Calculated properties

Within r²SCAN+rVV10, wurtzite GaN co-doped with Li (8.33% of cation sites) and Ta (8.33% of cation sites) (stress-free, single Ga40Li4Ta4N48 special quasirandom structure, lowest-barrier path found without constraints for polarization reversal in 48 formula units) is found to have a volume per cation at the transition state of 23.60 Å³, an axial ratio c/a of the saddle-point configuration of 1.621 and a theoretical VBM–CBM gap (at the transition state) of 1.49 eV.

Within r²SCAN+rVV10, polar orthorhombic (Pca21) HfO2 with Y on 6.25% of the cation sites and compensating vacancies on 1.56% of the O sites ((111) film at +2% biaxial strain, one quasi-random Hf30Y2O63 cell, lowest unconstrained path found for polarization reversal in 32 formula units) (remark: the saddle is unconfirmed) is found to have a volume per cation at the transition state of 33.98 Å³ and a theoretical VBM–CBM gap (at the transition state) of 4.38 eV.

Within r²SCAN+rVV10, planar-constrained hexagonal h-AlN with 12.5% of the cations replaced by Li and 25% by Hf (zero pressure, one Al30Hf12Li6N48 SQS) is found to have a unit-cell volume per cation site of 21.94 Å³ and a ratio of the c to the a lattice parameter of 1.241.

Within r²SCAN+rVV10, rock-salt ZnO co-doped with 8.33 at.% Na and 8.33 at.% Ga (cation basis) (zero pressure, one Zn40Na4Ga4O48 SQS) is found to have a unit-cell volume per cation site of 19.39 Å³.

polar orthorhombic (Pca21) HfO2 with Ce on 12.5% of the cation sites (uniform switching through the tetragonal structure, (001) film, ε_biax = -2%, one quasirandom Hf28Ce4O64 cell) was studied in r²SCAN+rVV10, where its volume per cation at the transition state equals 33.17 Å³ and its theoretical VBM–CBM gap (at the transition state) equals 2.60 eV.

Within r²SCAN+rVV10, polar o-Hf0.5Zr0.5O2 with 18.8% of the cations replaced by Tb and 4.69% of the O sites left vacant as compensation (zero pressure, one Hf13Zr13Tb6O61 SQS) (remark: the polar phase is strongly distorted; a more distorted form of the stress-free polar phase is lower) is found to have a unit-cell volume per cation site of 34.65 Å³ and an average anion off-centering along the polar direction, relative to the fluorite sites of 0.184 Å.

Within r²SCAN+rVV10, Lu-doped orthorhombic Pbcn HfO2 with 6.25% of cation sites doped and charge-compensating O vacancies on 1.56% of O sites (film constrained in plane to the (001) net of the polar phase, biaxially strained by -2%, own lowest-energy orientation, alloy modeled by one Hf30Lu2O63 SQS) is found to have a unit-cell volume per cation site of 35.81 Å³ and a (σ_xx + σ_yy)/2 with z along the plane normal, tensile positive of -3.3 GPa.

Within r²SCAN+rVV10, wurtzite GaN with Sr on 4.17% of the cation sites and Sn on 4.17% of the cation sites (stress-free, one quasi-random Ga44Sr2Sn2N48 cell, uniform polarization reversal through the layered hexagonal structure) is found to have a volume per cation at the transition state of 23.09 Å³, an axial ratio c/a of the saddle-point configuration of 1.412 and a theoretical VBM–CBM gap (at the transition state) of 1.56 eV.

Within r²SCAN+rVV10, wurtzite GaN with In on 16.7% of the cation sites ((0001) film at -3% biaxial strain, one quasi-random Ga40In8N48 cell, uniform polarization reversal through the layered hexagonal structure) is found to have a volume per cation at the transition state of 25.34 Å³, an axial ratio c/a of the saddle-point configuration of 1.892 and a theoretical VBM–CBM gap (at the transition state) of 1.50 eV.

Within r²SCAN+rVV10, layered hexagonal (held flat) GaN with Ca on 8.33% of the cation sites and Zr on 8.33% of the cation sites (clamped to the wurtzite phase's (0001) plane at -2% biaxial strain, one quasi-random Ga40Ca4Zr4N48 cell) is found to have a unit-cell volume per cation site of 24.19 Å³, a ratio of the c to the a lattice parameter of 1.704 and a (σ_xx + σ_yy)/2 with z along the plane normal, tensile positive of -19.6 GPa.

Within r²SCAN+rVV10, planar-constrained hexagonal h-AlN with 8.33% of the cations replaced by Be and 8.33% by Hf (zero pressure, one Al40Be4Hf4N48 SQS) is found to have a unit-cell volume per cation site of 19.94 Å³ and a ratio of the c to the a lattice parameter of 1.283.

Mg-substituted Pbca HfO2 (antipolar orthorhombic), Mg/(all cations) = 3.12%, compensating O vacancy site fraction = 1.56% (film constrained in plane to the (001) net of the polar phase, biaxially strained by +2%, own lowest-energy orientation, alloy modeled by one Hf31MgO63 SQS) was studied in r²SCAN+rVV10, where its unit-cell volume per cation site equals 33.52 Å³ and its (σ_xx + σ_yy)/2 with z along the plane normal, tensile positive equals 7.0 GPa.